Simulation summary

We ran r2SCAN+rVV10 on a free-standing Hf0.5Zr0.5O2 slab (parent phase: polar orthorhombic Pca21, orientation: (001), cation layers: 6) ([001] polar axis, layer-by-layer Hf/Zr ordering, H2O adsorption on both faces (2 per face per 26 Å²), faces assigned by as-cut polarity) (remark: not checked against measurements; the film left that phase as it relaxed, and what it became depends on the search) and found that its surface excess stress per side of the slab, parallel to the 5.04 Å cell axis (negative if compressive) is -6.34 N/m, its half the slab's total excess 2D stress perpendicular to the 5.04 Å lattice vector (tensile positive) is -7.22 N/m and its magnitude of the shear component of the excess stress per face along the 5.04 Å axis is 0.10 N/m.